Simulation summary

Tm5Pb3Ge in C2/m by r²SCAN → atomic volume 27 A^3/atom
AgZn<sub>2</sub>AlS<sub>4</sub> in #31 by HSE06+D3 → atomic volume 20 A^3/atom